Compound	System	Functional	Remark	Alloy formation energy referenced to the corresponding CrBr3 and VBr3 sheets [meV atom⁻¹]
VCrBr6	sheet	r²SCAN	doubtful: it includes the strain energy of another functional's geometry	13.31